Relaxed structures from a DFT study of H on Te's site in Bi3SbTe6 (R-3m)

They can include metastable forms and reference structures, such as a clean host or a free molecule. Learned potentials proposed many of the starting structures, and made any amorphous part.

A periodic cell (Bi18HSb6Te35, charge +2, atomic moments summing to 0.5 μB), relaxed in r2SCAN+rVV10 with forces of up to 0.29 eV/Å left:
60
Lattice="-4.3691 -2.5225 -10.4233 8.7383 5.045 -10.4233 0 -15.1351 0" pbc="T T T"
Sb 4.329 -7.546 -18.851
Bi 4.293 0.021 -18.759
Te 2.214 -6.31 -17.131
Te 4.305 -2.466 -17.083
Te 2.061 -13.911 -17.038
Te 4.305 -9.949 -16.966
Te -0.064 -5.075 -14.336
Te -0.017 -12.65 -14.168
Te 4.347 -12.597 -14.232
Te 6.414 -8.773 -14.22
Te 4.342 -5.128 -14.202
Te 2.127 -1.206 -14.183
Te 2.174 -8.787 -14.122
Te 6.574 -1.271 -14.125
Bi -2.325 -3.848 -12.767
Bi 6.509 -11.345 -12.594
Bi 2.156 -3.842 -12.602
Sb 0.004 -15.084 -12.476
Bi -2.217 -11.397 -12.417
Bi 2.169 -11.334 -12.42
Bi -0.071 -7.558 -12.444
Sb 4.321 -7.569 -12.413
Bi 6.498 -3.811 -12.405
Bi 4.368 0.004 -12.425
H -1.674 -2.662 -10.502
Te -2.24 -13.94 -10.415
Te 2.137 -13.89 -10.408
Te -0.041 -10.083 -10.425
Te 4.391 -10.086 -10.413
Te 2.133 -6.288 -10.433
Te 6.529 -6.336 -10.414
Te -2.237 -6.232 -10.441
Te 0.041 -2.491 -10.395
Te 4.252 -2.521 -10.419
Te 8.693 -2.518 -10.428
Te 6.536 1.301 -10.424
Bi -0.079 -12.601 -8.401
Sb 4.294 -12.604 -8.417
Bi -2.238 -8.77 -8.432
Bi 2.158 -8.827 -8.425
Sb -0.037 -5.079 -8.374
Bi 4.348 -5.054 -8.42
Bi 6.494 -1.255 -8.445
Bi 6.505 -8.835 -8.284
Bi 2.179 -1.205 -8.184
Bi -2.284 -16.337 -8.093
Te 2.179 -11.369 -6.702
Te -2.287 -11.321 -6.726
Te -0.018 -7.516 -6.683
Te 2.122 -3.85 -6.66
Te 4.358 -7.586 -6.625
Te -2.162 -3.843 -6.58
Te 4.381 0.09 -6.618
Te -0.063 -15.081 -6.499
Te -0.114 -2.66 -3.911
Te 2.206 -13.817 -3.849
Te -0.048 -10.156 -3.752
Te 2.077 -6.331 -3.723
Bi -0.019 -12.638 -2.088
Sb -0.033 -5.077 -2.007

A periodic cell (Bi18HSb6Te35, charge +1), relaxed in r2SCAN+rVV10 with forces of up to 0.13 eV/Å left:
60
Lattice="-4.3691 -2.5225 -10.4233 8.7383 5.045 -10.4233 0 -15.1351 0" pbc="T T T"
Sb 4.397 -7.573 -18.889
Bi 4.332 -0.031 -18.868
Te 2.255 -6.363 -17.168
Te 2.111 1.215 -17.154
Te 4.418 -10.058 -17.148
Te 4.344 -2.522 -17.057
Te -0.003 -5.082 -14.332
Te 2.169 -1.22 -14.29
Te 0.004 -12.732 -14.183
Te 4.402 -12.579 -14.232
Te 2.237 -8.821 -14.17
Te 4.348 -5.074 -14.189
Te 6.648 -1.216 -14.187
Te 6.467 -8.761 -14.147
Bi -2.198 -3.823 -12.61
Bi 2.237 -3.817 -12.591
Sb 0.025 0.015 -12.632
Bi 0.017 -7.547 -12.48
Bi 4.403 0.036 -12.503
Bi -2.211 -11.373 -12.439
Bi 2.225 -11.351 -12.439
Bi 6.54 -11.29 -12.438
Sb 4.337 -7.538 -12.408
Bi 6.606 -3.738 -12.442
Te 4.366 -10.077 -10.455
Te -2.151 -6.247 -10.453
Te 2.157 -6.25 -10.461
Te 2.167 1.235 -10.46
Te -2.174 -13.9 -10.439
Te -0.001 -10.085 -10.438
Te 6.542 -6.306 -10.439
Te -4.313 -2.528 -10.433
Te 4.319 -2.516 -10.449
Te 6.556 1.256 -10.45
H -0.079 -3.06 -9.217
Sb 4.325 -12.6 -8.47
Bi -0.016 -12.624 -8.424
Bi 6.535 -8.841 -8.428
Bi 4.362 -5.06 -8.435
Sb -0.025 -4.744 -8.425
Bi 6.559 -1.279 -8.417
Bi -2.132 -8.764 -8.325
Bi 2.114 -8.761 -8.322
Bi -2.17 -1.261 -8.315
Bi 2.17 -1.233 -8.277
Te -2.244 -11.37 -6.726
Te 2.233 -11.369 -6.735
Te 2.155 -3.779 -6.651
Te 4.343 0.06 -6.696
Te -0.013 -7.572 -6.576
Te 4.394 -7.568 -6.637
Te -2.159 -3.801 -6.646
Te 0.004 -15.093 -6.546
Te 2.188 -13.842 -3.864
Te -0.025 -10.094 -3.815
Te 0.033 -2.547 -3.775
Te 2.14 -6.314 -3.732
Bi 0.009 -12.575 -2.059
Sb 0.059 -5.03 -2.005
Te 0.01 -7.554 -0.032

A periodic cell (Bi18HSb6Te35, charge +3), relaxed in r2SCAN+rVV10 with forces of up to 0.30 eV/Å left:
60
Lattice="-4.3691 -2.5225 -10.4233 8.7383 5.045 -10.4233 0 -15.1351 0" pbc="T T T"
Sb 4.389 -7.618 -18.877
Bi 4.357 -0.09 -18.835
Te 4.362 -10.074 -17.073
Te 2.262 -6.41 -17.132
Te 4.337 -2.595 -17.068
Te 2.18 1.229 -17.024
Te -0.026 -5.17 -14.318
Te 2.156 -1.287 -14.315
Te -0.043 -12.742 -14.243
Te 4.32 -5.152 -14.161
Te 6.621 -1.273 -14.156
Te 4.399 2.507 -14.213
Te 2.217 -8.864 -14.145
Te 6.447 -8.809 -14.116
Sb -0.152 -0.123 -12.93
Bi -2.245 -3.91 -12.652
Bi 2.201 -3.877 -12.584
Bi 2.204 -11.389 -12.462
Bi 4.43 -0.018 -12.466
Bi -2.229 -11.432 -12.414
Bi -0.009 -7.63 -12.438
Sb 4.326 -7.629 -12.361
Bi 6.524 -3.795 -12.426
Bi 6.552 3.77 -12.43
H 0.997 0.412 -11.106
Te -2.17 -13.968 -10.391
Te -0.009 -10.153 -10.412
Te 4.35 -10.161 -10.407
Te 6.542 -6.354 -10.416
Te -2.178 -6.296 -10.421
Te 2.152 -6.316 -10.415
Te -4.316 -2.566 -10.407
Te 4.267 -2.555 -10.416
Te 8.722 -2.566 -10.412
Te 6.531 1.216 -10.418
Te 2.315 1.261 -10.301
Bi -2.224 -8.866 -8.409
Bi 6.526 -8.852 -8.423
Bi 2.192 -8.836 -8.424
Bi 4.349 -5.085 -8.378
Bi 6.542 -1.349 -8.398
Bi -2.278 -16.417 -8.252
Bi -0.04 -12.655 -8.337
Sb -0.035 -5.123 -8.196
Sb 4.439 2.56 -8.154
Bi 2.225 -1.274 -8.112
Te -2.252 -11.395 -6.68
Te 2.209 -11.361 -6.646
Te 4.38 -7.61 -6.645
Te -0.01 -7.518 -6.647
Te -2.204 -3.882 -6.572
Te -0.034 -15.14 -6.479
Te 2.18 -3.873 -6.521
Te 4.397 -0.008 -6.534
Te 2.034 -13.946 -4.007
Te -0.063 -10.119 -3.762
Te -0.029 -2.654 -3.791
Te 2.12 -6.37 -3.688
Bi -0.046 -12.63 -2.014
Sb 0.018 -5.103 -1.966

A periodic cell (Bi18HSb6Te35, charge -1), relaxed in r2SCAN+rVV10 with forces of up to 0.12 eV/Å left:
60
Lattice="-4.3691 -2.5225 -10.4233 8.7383 5.045 -10.4233 0 -15.1351 0" pbc="T T T"
Sb 4.399 -7.711 -18.754
Bi 4.321 -0.019 -18.808
Te 2.136 -13.899 -17.073
Te 4.417 -10.078 -17.109
Te 2.229 -6.344 -17.091
Te 4.345 -2.52 -17.042
Te -0.006 -5.087 -14.303
Te 0.018 -12.616 -14.24
Te 2.16 -1.243 -14.21
Te 4.403 2.54 -14.188
Te 2.243 -8.82 -14.121
Te 6.476 -8.764 -14.078
Te 4.319 -5.077 -14.108
Te 6.627 -1.213 -14.098
Bi -2.183 -3.807 -12.561
Bi -2.118 -11.455 -12.463
Bi 2.157 -11.414 -12.475
Bi 2.181 -3.796 -12.526
Bi 6.583 -11.315 -12.376
Bi 0.023 -7.57 -12.447
Bi 6.556 -3.756 -12.384
Sb 0.008 -0.317 -12.446
Bi 4.383 0.024 -12.421
Sb 4.323 -7.611 -12.313
H -0.002 -2.043 -11.764
Te -2.166 -13.952 -10.367
Te -4.364 -10.079 -10.423
Te -0.002 -10.099 -10.393
Te 4.367 -10.081 -10.412
Te -2.157 -6.269 -10.394
Te 2.162 -6.279 -10.394
Te 6.548 -6.301 -10.39
Te -4.278 -2.504 -10.384
Te 4.278 -2.506 -10.398
Te 2.149 1.187 -10.362
Te 6.546 1.268 -10.382
Bi -1.67 -1.516 -8.489
Bi -0.027 -12.632 -8.379
Bi -2.211 -8.813 -8.378
Bi 2.204 -8.805 -8.363
Bi 4.357 -5.081 -8.357
Bi 6.514 -1.294 -8.358
Sb 4.304 2.427 -8.362
Bi 6.598 -8.825 -8.323
Bi 1.849 -1.386 -8.317
Sb -0.021 -4.882 -8.247
Te -2.242 -11.369 -6.661
Te 2.218 -11.367 -6.672
Te -0.007 -7.474 -6.697
Te 4.321 0.026 -6.689
Te 4.38 -7.559 -6.593
Te -2.148 -3.792 -6.589
Te -0.037 -15.101 -6.485
Te 2.141 -3.817 -6.54
Te 2.198 -13.86 -3.792
Te -0.034 -10.073 -3.77
Te 2.122 -6.311 -3.664
Te 0.028 -2.57 -3.708
Bi 0.003 -12.575 -1.989
Sb 0.059 -5.096 -1.887

A periodic cell (Bi18HSb6Te35, atomic moments summing to 0.5 μB), relaxed in r2SCAN+rVV10 with forces of up to 0.10 eV/Å left:
60
Lattice="-4.3691 -2.5225 -10.4233 8.7383 5.045 -10.4233 0 -15.1351 0" pbc="T T T"
Sb 4.407 -7.558 -18.918
Bi 4.347 -0.023 -18.854
Te 4.421 -10.058 -17.158
Te 2.265 -6.371 -17.176
Te 2.105 1.215 -17.163
Te 4.341 -2.531 -17.074
Te 0.005 -5.082 -14.36
Te 2.168 -1.224 -14.296
Te 2.238 -8.819 -14.172
Te 6.477 -8.764 -14.156
Te 6.635 -1.215 -14.184
Te 4.401 2.542 -14.229
Te 0.004 -12.757 -14.14
Te 4.295 -5.048 -14.131
Bi -2.024 -3.713 -12.582
Sb 0.022 -0.192 -12.567
Bi -2.191 -11.39 -12.47
Bi 2.198 -11.377 -12.459
Bi 6.564 -11.292 -12.453
Bi 0.019 -7.546 -12.479
Bi 2.044 -3.698 -12.532
Bi 6.573 -3.743 -12.455
Bi 4.411 0.034 -12.483
Sb 4.323 -7.5 -12.43
Te -2.163 -13.908 -10.451
Te -2.15 -6.236 -10.463
Te 2.159 -6.246 -10.465
Te 4.301 -2.529 -10.451
Te 2.153 1.221 -10.456
Te 6.556 1.258 -10.452
Te -0.001 -10.082 -10.447
Te 4.362 -10.085 -10.439
Te 6.547 -6.306 -10.447
Te -4.298 -2.533 -10.441
H -0.038 -3.04 -9.155
Sb 4.316 -12.592 -8.499
Bi -0.02 -12.617 -8.413
Bi 6.535 -8.851 -8.446
Bi -2.138 -8.761 -8.35
Bi 4.362 -5.076 -8.421
Sb -0.02 -4.735 -8.417
Bi 6.556 -1.295 -8.444
Bi 2.116 -8.751 -8.342
Bi -2.178 -1.26 -8.328
Bi 2.171 -1.24 -8.285
Te -2.252 -11.364 -6.724
Te 2.236 -11.361 -6.743
Te 4.341 0.051 -6.715
Te -0.003 -15.096 -6.554
Te -0.018 -7.575 -6.588
Te 4.398 -7.582 -6.634
Te -2.154 -3.8 -6.638
Te 2.157 -3.791 -6.638
Te 2.203 -13.835 -3.88
Te -0.027 -10.101 -3.817
Te 2.142 -6.302 -3.745
Te 0.065 -2.537 -3.723
Bi 0.005 -12.574 -2.054
Sb 0.073 -4.995 -2.019
Te 0.007 -7.565 -0.02

A periodic cell (Bi18HSb6Te35, charge +2, atomic moments summing to 0.5 μB), relaxed in r2SCAN+rVV10 with forces of up to 0.28 eV/Å left:
60
Lattice="-4.3691 -2.5225 -10.4233 8.7383 5.045 -10.4233 0 -15.1351 0" pbc="T T T"
Sb 4.4 -7.63 -18.873
Bi 4.365 -0.087 -18.829
Te 4.402 -10.103 -17.115
Te 2.262 -6.409 -17.131
Te 4.337 -2.593 -17.074
Te 2.18 1.223 -17.027
Te -0.022 -5.159 -14.309
Te 2.131 -1.307 -14.31
Te -0.03 -12.739 -14.221
Te 2.224 -8.859 -14.154
Te 6.622 -1.269 -14.151
Te 4.403 2.501 -14.211
Te 6.444 -8.81 -14.113
Te 4.291 -5.126 -14.124
Sb -0.159 -0.171 -12.894
Bi -2.177 -3.866 -12.606
Bi 2.2 -11.391 -12.466
Bi 2.128 -3.836 -12.525
Bi 4.417 -0.026 -12.473
Bi -2.225 -11.43 -12.426
Bi -0.007 -7.629 -12.446
Sb 4.316 -7.618 -12.365
Bi 6.516 -3.799 -12.422
Bi 6.558 3.769 -12.423
H 0.986 0.414 -11.102
Te -2.173 -13.953 -10.399
Te -0.005 -10.154 -10.412
Te 4.348 -10.153 -10.403
Te 6.542 -6.353 -10.415
Te -2.173 -6.305 -10.418
Te 2.151 -6.325 -10.406
Te -4.32 -2.56 -10.406
Te 4.274 -2.565 -10.418
Te 8.726 -2.573 -10.413
Te 6.525 1.215 -10.416
Te 2.307 1.265 -10.306
Bi -2.213 -8.863 -8.412
Bi 6.539 -8.851 -8.426
Bi 2.189 -8.831 -8.409
Bi 4.353 -5.093 -8.374
Bi 6.534 -1.35 -8.399
Bi -0.041 -12.654 -8.33
Sb -0.028 -5.053 -8.252
Bi -2.191 -1.327 -8.315
Bi 2.149 -1.318 -8.157
Sb 4.434 2.553 -8.155
Te -2.258 -11.4 -6.671
Te -0.018 -7.497 -6.679
Te 2.211 -11.368 -6.636
Te 4.385 -7.614 -6.63
Te -2.18 -3.867 -6.576
Te 4.369 -0.014 -6.578
Te -0.034 -15.152 -6.48
Te 2.161 -3.875 -6.54
Te 2.04 1.166 -3.996
Te -0.061 -10.117 -3.772
Te 2.111 -6.359 -3.69
Te -0.006 -2.647 -3.745
Bi -0.046 -12.625 -2.018
Sb 0.017 -5.095 -1.955

A periodic cell (Bi18HSb6Te35, charge +3), relaxed in r2SCAN+rVV10 with forces of up to 0.28 eV/Å left:
60
Lattice="-4.3691 -2.5225 -10.4233 8.7383 5.045 -10.4233 0 -15.1351 0" pbc="T T T"
Te 4.384 -5.051 -20.784
Sb 4.371 -7.319 -19.046
Bi 4.345 -0.041 -18.787
Te 2.267 -6.352 -17.102
Te 2.119 1.202 -17.089
Te 4.392 -10.204 -16.972
Te 4.325 -2.504 -16.928
H 4.42 -11.631 -16.065
Te 0.013 -5.072 -14.285
Te 4.369 -5.163 -14.199
Te 0.018 -12.692 -14.117
Te 6.51 -8.852 -14.126
Te 2.238 -8.849 -14.115
Te 2.139 -1.245 -14.114
Te 6.576 -1.235 -14.14
Bi -2.235 -11.391 -12.516
Bi 0 -7.532 -12.485
Bi 2.171 -3.873 -12.489
Bi 6.573 -3.858 -12.528
Bi -2.095 -3.801 -12.489
Sb 4.393 -7.58 -12.437
Sb -0.001 -0.013 -12.424
Bi 4.351 -0.22 -12.256
Bi 2.001 -11.275 -12.24
Bi 6.698 -11.263 -12.225
Te -2.195 -13.878 -10.416
Te -0.025 -10.11 -10.435
Te 4.362 -10.089 -10.356
Te -2.181 -6.342 -10.407
Te 2.198 -6.326 -10.416
Te 6.554 -6.306 -10.431
Te 0.019 -2.575 -10.402
Te 4.377 -2.554 -10.442
Te 2.159 1.222 -10.371
Te 6.568 1.225 -10.372
Bi 6.479 -8.893 -8.357
Sb 0.001 -5.064 -8.446
Sb 4.346 2.491 -8.413
Bi -0.015 -12.634 -8.327
Bi 2.157 -8.846 -8.282
Bi 4.363 -5.172 -8.27
Bi -2.035 -1.283 -8.304
Bi 2.19 -1.29 -8.306
Bi 6.515 -1.237 -8.272
Bi -2.241 -8.729 -8.21
Te -2.27 -11.391 -6.682
Te -2.107 -3.835 -6.691
Te 2.246 -11.412 -6.638
Te 0.005 -7.483 -6.591
Te 2.123 -3.855 -6.646
Te 4.356 0.07 -6.602
Te 4.356 -7.63 -6.527
Te 0.046 -0.004 -6.536
Te 0.002 -10.126 -3.877
Te 2.119 -6.287 -3.771
Te -0.024 -2.572 -3.731
Te 2.261 1.283 -3.745
Bi 0.022 -12.566 -2.059
Sb 0.009 -4.979 -2.121
Te -0.003 -0.027 -0.02

A periodic cell (Bi18HSb6Te35, charge +1), relaxed in r2SCAN+rVV10:
60
Lattice="-4.3691 -2.5225 -10.4233 8.7383 5.045 -10.4233 0 -15.1351 0" pbc="T T T"
Sb 4.354 -7.582 -18.888
Bi 4.363 -0.039 -18.837
Te 4.387 -10.044 -17.141
Te 2.249 -6.36 -17.111
Te 2.15 1.242 -17.14
Te 4.369 -2.52 -17.043
Te 0.045 -5.068 -14.298
Te 0.034 -12.706 -14.18
Te 2.281 -8.903 -14.173
Te 6.505 -8.818 -14.187
Te 4.371 -5.116 -14.224
Te 2.12 -1.189 -14.178
Te 6.539 -1.151 -14.169
H 3.679 -12.98 -13.035
Bi -2.182 -11.341 -12.502
Bi 0.043 -7.591 -12.533
Sb 4.379 -7.582 -12.503
Bi -2.107 -3.821 -12.546
Bi 2.194 -3.793 -12.506
Bi 6.56 -3.744 -12.532
Sb -0.032 -0.018 -12.48
Bi 2.233 -11.534 -12.386
Bi 4.241 0.11 -12.38
Bi 6.709 3.873 -12.284
Te -2.197 -13.86 -10.45
Te 0.034 -10.123 -10.46
Te -2.167 -6.319 -10.469
Te 2.19 -6.296 -10.462
Te 6.554 -6.286 -10.467
Te 0.007 -2.542 -10.453
Te 4.359 -2.463 -10.475
Te 4.368 -10.096 -10.428
Te 6.549 1.263 -10.426
Te 2.105 1.215 -10.348
Sb -0.02 -5.054 -8.469
Bi -2.215 -8.816 -8.4
Bi 2.163 -8.818 -8.376
Bi 6.521 -8.818 -8.418
Bi 4.368 -5.086 -8.395
Bi 6.557 -1.282 -8.369
Sb 4.356 2.516 -8.394
Bi -0.05 -12.585 -8.341
Bi 2.182 -1.317 -8.34
Bi -2.095 -1.212 -8.327
Te -2.282 -11.372 -6.672
Te 2.237 -11.361 -6.666
Te -0.013 -7.489 -6.69
Te 2.119 -3.858 -6.675
Te -2.132 -3.794 -6.719
Te 4.383 0.053 -6.665
Te 4.372 -7.569 -6.625
Te 0.022 0.011 -6.568
Te 0.006 -10.039 -3.877
Te 2.121 -6.271 -3.801
Te -0.016 -2.573 -3.763
Te 2.24 1.293 -3.804
Bi 0.009 -12.527 -2.122
Sb -0.005 -5.033 -2.075
Te 0.016 0.006 -0.09
Te 0.01 -7.571 -0.037

A periodic cell (Bi18HSb6Te35, charge +1), relaxed in r2SCAN+rVV10:
60
Lattice="-4.3691 -2.5225 -10.4233 8.7383 5.045 -10.4233 0 -15.1351 0" pbc="T T T"
Sb 4.361 -7.582 -18.9
Bi 4.365 -0.016 -18.84
Te 4.388 -10.045 -17.142
Te 2.255 -6.36 -17.121
Te 2.164 1.242 -17.142
Te 4.368 -2.509 -17.036
Te 0.052 -5.033 -14.307
Te 0.032 -12.679 -14.182
Te 2.254 -8.854 -14.173
Te 6.503 -8.812 -14.19
Te 4.378 -5.106 -14.213
Te 2.139 -1.177 -14.185
Te 6.567 -1.151 -14.201
H 4.067 1.936 -13.193
Sb -0.005 -15.13 -12.491
Bi -2.213 -11.342 -12.525
Sb 4.388 -7.563 -12.496
Bi 0.027 -7.532 -12.542
Bi -2.104 -3.798 -12.54
Bi 2.205 -3.764 -12.493
Bi 6.563 -3.721 -12.518
Bi 4.305 0.166 -12.438
Bi 2.12 -11.371 -12.341
Bi 6.691 3.856 -12.3
Te -2.195 -13.862 -10.458
Te 0.066 -10.128 -10.523
Te -2.164 -6.319 -10.465
Te 2.18 -6.3 -10.455
Te 6.561 -6.291 -10.47
Te 0.006 -2.536 -10.454
Te 4.374 -10.088 -10.412
Te 4.365 -2.549 -10.392
Te 2.159 1.235 -10.393
Te 6.562 1.258 -10.435
Sb -0.01 -5.048 -8.47
Bi -0.028 -12.612 -8.355
Bi 2.196 -8.803 -8.354
Bi 6.511 -8.809 -8.396
Bi 4.359 -5.058 -8.421
Bi 2.193 -1.311 -8.365
Bi 6.542 -1.299 -8.383
Sb 4.368 2.514 -8.407
Bi -2.107 -16.342 -8.334
Bi -2.25 -8.787 -8.345
Te -2.253 -11.384 -6.686
Te 2.246 -11.38 -6.678
Te -0.007 -7.484 -6.684
Te -2.139 -3.786 -6.726
Te 2.12 -3.848 -6.68
Te 4.391 0.045 -6.673
Te 4.371 -7.581 -6.605
Te 0.019 0.01 -6.581
Te -0.012 -10.042 -3.888
Te 2.13 -6.267 -3.813
Te -0.011 -2.567 -3.77
Te 2.255 1.299 -3.806
Bi 0.014 -12.526 -2.128
Sb 0.004 -5.025 -2.099
Te -0.006 -15.132 -0.104
Te 0.028 -7.574 -0.036

A periodic cell (Bi18HSb6Te35, atomic moments summing to 0.7 μB), relaxed in r2SCAN+rVV10:
60
Lattice="-4.3691 -2.5225 -10.4233 8.7383 5.045 -10.4233 0 -15.1351 0" pbc="T T T"
Sb 4.369 -7.592 -18.833
Bi 4.339 -0.076 -18.802
Te 4.375 -10.065 -17.102
Te 2.243 -6.367 -17.086
Te 2.141 1.219 -17.098
Te 4.366 -2.547 -17.022
Te 0.027 -5.057 -14.253
Te 0.054 -12.673 -14.161
Te 2.236 -8.818 -14.156
Te 4.37 -5.118 -14.171
Te 2.133 -1.228 -14.191
Te 6.599 -1.223 -14.193
Te 6.489 -8.818 -14.147
H 4.371 1.661 -13.486
Bi 2.303 -11.369 -12.527
Bi -2.161 -11.341 -12.463
Bi 0.011 -7.557 -12.477
Bi -2.133 -3.802 -12.505
Bi 6.581 -3.771 -12.474
Sb 0.037 0.019 -12.462
Bi 4.377 0.04 -12.513
Sb 4.385 -7.556 -12.437
Bi 2.2 -3.785 -12.447
Bi 6.621 -11.278 -12.287
Te 8.692 -10.113 -10.493
Te -2.193 -13.884 -10.431
Te -4.365 -10.113 -10.419
Te 0.027 -10.118 -10.429
Te 4.345 -10.094 -10.377
Te -2.201 -6.32 -10.435
Te 2.167 -6.322 -10.411
Te 6.548 -6.319 -10.429
Te -0.016 -2.546 -10.425
Te 6.521 1.242 -10.407
Te 2.187 1.255 -10.417
Te 4.359 -2.62 -10.341
Bi 0.004 -12.626 -8.388
Bi -2.162 -8.875 -8.412
Sb -0.019 -5.052 -8.405
Bi 4.344 -5.07 -8.379
Bi 2.186 -1.283 -8.4
Sb 4.354 2.498 -8.376
Bi 2.175 -8.829 -8.31
Bi 6.485 -8.833 -8.347
Bi 6.563 -1.299 -8.347
Bi -2.132 -1.236 -8.32
Te -2.249 -11.41 -6.666
Te -2.169 -3.81 -6.692
Te 2.098 -3.833 -6.662
Te 4.357 0.029 -6.657
Te 2.216 -11.402 -6.64
Te -0.023 -7.506 -6.649
Te 0 -0.009 -6.588
Te 4.352 -7.61 -6.547
Te 0.01 -10.061 -3.835
Te 2.12 -6.274 -3.76
Te 2.249 1.293 -3.765
Te -0.043 -2.577 -3.726
Bi 0.024 -12.551 -2.078
Sb 0.002 -5.026 -2.032

A periodic cell (Bi18HSb6Te35, atomic moments summing to 0.7 μB), relaxed in r2SCAN+rVV10 with forces of up to 0.16 eV/Å left:
60
Lattice="-4.3691 -2.5225 -10.4233 8.7383 5.045 -10.4233 0 -15.1351 0" pbc="T T T"
Sb 4.362 -7.572 -18.863
Bi 4.338 -0.049 -18.837
Te 4.38 -10.055 -17.123
Te 2.243 -6.343 -17.118
Te 4.377 -2.528 -17.065
Te 2.162 1.244 -17.118
Te 0.025 -5.044 -14.273
Te 0.081 -12.656 -14.181
Te 2.247 -8.8 -14.179
Te 6.496 -8.779 -14.174
Te 4.377 -5.089 -14.192
Te 2.128 -1.217 -14.202
Te 6.588 -1.184 -14.212
H 4.169 1.743 -13.419
Sb 0.03 -15.099 -12.487
Bi -2.142 -11.32 -12.492
Bi 2.349 -11.349 -12.54
Bi 0.015 -7.546 -12.491
Sb 4.381 -7.526 -12.467
Bi -2.138 -3.788 -12.528
Bi 2.194 -3.779 -12.47
Bi 6.585 -3.731 -12.493
Bi 4.33 0.07 -12.499
Bi 6.6 -11.234 -12.333
Te -2.188 -13.859 -10.451
Te 0.05 -10.105 -10.464
Te -2.194 -6.299 -10.456
Te 2.195 -13.859 -10.422
Te 4.354 -10.071 -10.395
Te 2.168 -6.303 -10.43
Te 6.553 -6.296 -10.447
Te 4.359 -2.604 -10.364
Te -0.014 -2.532 -10.446
Te 6.526 1.27 -10.437
Bi -2.147 -16.361 -8.368
Bi -0.003 -12.603 -8.389
Bi -2.162 -8.847 -8.443
Bi 6.5 -8.811 -8.364
Bi 4.344 -5.054 -8.4
Sb -0.023 -5.036 -8.427
Bi 2.182 -1.269 -8.418
Bi 6.563 -1.276 -8.395
Sb 4.359 2.516 -8.389
Bi 2.175 -8.804 -8.33
Te -2.25 -11.381 -6.689
Te 2.224 -11.376 -6.655
Te -0.024 -7.488 -6.67
Te -2.174 -3.783 -6.721
Te 2.101 -3.814 -6.682
Te 4.37 0.043 -6.685
Te -0.011 -15.132 -6.622
Te 4.361 -7.594 -6.571
Te 0.015 -10.032 -3.854
Te 2.255 -13.819 -3.782
Te 2.128 -6.255 -3.782
Te -0.048 -2.554 -3.756
Bi 0.029 -12.516 -2.094
Sb -0.013 -5.004 -2.071
Te -0.043 -15.138 -0.1
Te 0.016 -7.577 -0.023

A periodic cell (Bi18HSb6Te35, charge -1), relaxed in r2SCAN+rVV10:
60
Lattice="-4.3691 -2.5225 -10.4233 8.7383 5.045 -10.4233 0 -15.1351 0" pbc="T T T"
Bi 4.329 -0.06 -18.856
Sb 4.322 -7.616 -18.805
Te 4.363 -10.063 -17.097
Te 2.219 -6.372 -17.086
Te 4.357 -2.546 -17.063
Te 2.148 1.215 -17.116
Te 6.503 -8.785 -14.211
Te 0.011 -5.105 -14.221
Te 4.339 -5.141 -14.181
Te 2.068 -1.234 -14.152
Te -0.015 -12.76 -14.147
Te 2.266 -8.963 -14.148
Te 6.491 -1.155 -14.147
H 5.285 -12.081 -13.705
Bi 6.57 3.782 -12.569
Bi 2.344 -11.816 -12.525
Bi 0.041 -7.671 -12.488
Sb 4.328 -7.643 -12.472
Bi -2.167 -3.844 -12.455
Bi 6.504 -3.73 -12.486
Bi 4.07 0.318 -12.516
Bi -2.192 -11.366 -12.443
Bi 2.18 -3.814 -12.448
Sb -0.086 -0.073 -12.43
Te -2.203 -13.874 -10.398
Te 0.01 -10.168 -10.414
Te 4.367 -10.156 -10.427
Te -2.173 -6.346 -10.428
Te 2.17 -6.348 -10.436
Te 6.547 -6.307 -10.422
Te 0.004 -2.574 -10.401
Te -4.283 -2.494 -10.356
Te 4.321 -2.51 -10.416
Te 8.709 -2.542 -10.435
Te 6.509 1.261 -10.428
Te 2.102 1.195 -10.325
Bi -2.166 -8.882 -8.445
Bi 2.183 -8.857 -8.379
Bi 6.5 -8.87 -8.431
Sb -0.054 -5.094 -8.387
Bi 4.354 -5.036 -8.445
Bi -2.211 -1.3 -8.372
Bi 6.545 -1.281 -8.381
Sb 4.352 2.497 -8.354
Bi -0.078 -12.643 -8.281
Bi 2.134 -1.349 -8.279
Te -0.021 -7.535 -6.663
Te -2.149 -3.839 -6.673
Te -2.282 -11.375 -6.628
Te 2.221 -11.394 -6.642
Te 4.364 -7.593 -6.638
Te 2.132 -3.894 -6.63
Te 4.367 0.026 -6.646
Te 0 -0.019 -6.529
Te -0.022 -10.082 -3.792
Te 2.107 -6.313 -3.755
Te 0.018 -2.618 -3.787
Te 2.203 1.255 -3.745
Bi -0.023 -12.596 -2.029
Sb -0.071 -5.075 -2.046
